Simulation summary

Sb4Te [P-3m1] by r2SCAN+D4 => theoretical energy band gap 0.00 eV
RhVO4 [Cmcm], (001) face by r²SCAN => surface energy per unit area 1.31 J/m²
Tl2Mg12Cd4InAlSe18 [Pm] by r²SCAN => crystal density 4.34 g/cm^3, signed distance to the hull of all other phases (positive above) 33 meV per atom, atomization energy per atom 3.27 eV per atom
PrSi2 [I4_1/amd] by r²SCAN (remark: 4f moments left out) => magnetic moment per atom 0.00 Bohr magnetons per atom
β-Li3VO4 by r²SCAN => crystal density 2.69 g/cm^3, signed distance to the hull of all other phases (positive above) -154 meV per atom, atomization energy per atom 5.15 eV per atom
Ag2CuPSe4 [I-4] by r²SCAN => atomic volume 23.3 Å^3/atom
SrPtO3 [R-3] by HSE => theoretical smallest direct band-gap energy E_g,dir 3.06 eV
ordered Mg2.875Cd0.125N2 [P1] by r2SCANh => theoretical energy band gap 2.59 eV
Cu12Si [Im-3] by r²SCAN => magnetic moment per atom 0.00 Bohr magnetons per atom
Zn3Se2S [Cc], Li on Zn's site by a hydrogen-like model (on r2SCAN+rVV10's band mass) (remark: a hydrogen-like estimate) => distance of the deepest charge transition level from the closer band edge 0.09 eV, dopant acceptor ionization energy E_A − E_V 0.09 eV
Ba2Ca(O2)3 [C2/c] by r²SCAN => atomic volume 15.2 Å^3/atom
NbN [P4/nmm], (001) face by the study of adsorption in HSE06 (starting from r2SCAN's structures) => HSE06-calculated hydrogen adsorption energy ΔE_H -0.11 eV